Calculations on carbon replacing boron neighboring sulfur replacing nitrogen in c-boron nitride (charge state +1, C_3v symmetry) with RPBE at r²SCAN's lattice yield a mean C–N distance (defect C to 3 N neighbours) of 1.465 Å.